Simulation summary

1. 3C-SiC (F-43m), Si on C's site, 3C polytype, charge +1, spin 1/2, about Cs symmetry, nucleus: C with 4 Si at 1.88 to 1.89 Å, 3.12 Å from the atom with the most spin: HSE06 isotropic ¹³C hyperfine coupling constant 4.67 MHz, dipolar ¹³C hyperfine coupling constant T (A∥ = a_iso + 2T) 4.02 MHz, site spin magnetisation (Voronoi-cell integration) 0.036 electrons, s-orbital spin population in the atom's PAW sphere 0.001 electrons, p contribution to the site's PAW-sphere spin magnetisation 0.021 electrons
2. carbon (C) (Fd-3m, no. 227), (Ge_C + Be_C) complex, charge -1, spin 1/2, about C3v symmetry, nucleus: C with 3 C at 1.51 to 1.52 Å and 1 Ge at 1.80 Å, 1.8 Å from the atom with the most spin, mean of 3 alike: HSE06 isotropic ¹³C hyperfine coupling constant 10.5 MHz, dipolar ¹³C hyperfine coupling constant T (A∥ = a_iso + 2T) 2.91 MHz, site spin magnetisation (Voronoi-cell integration) 0.024 electrons, s-orbital spin population in the atom's PAW sphere 0.002 electrons, p contribution to the site's PAW-sphere spin magnetisation 0.011 electrons